Computed values

PBEsol on r²SCAN geometries gives Au impurity in ScAl (Pm-3m, cubic) (rich limits set by the pure elements or spontaneous vacancies, ignoring other compounds) (remark: the same calculation in r2SCAN missed its lab check; this route is in doubt) an equilibrium E_a for Sc-vacancy-assisted diffusion from the ground-state site, Sc-rich of 4.08 eV, an equilibrium activation energy for diffusion by the Al vacancy mechanism, relative to its most stable site (Sc-rich limit) of 3.00 eV, an equilibrium activation energy for diffusion by the Sc vacancy mechanism, relative to its most stable site (Al-rich limit) of 1.50 eV and an equilibrium E_a for Al-vacancy-assisted diffusion from the ground-state site, Al-rich of 4.16 eV.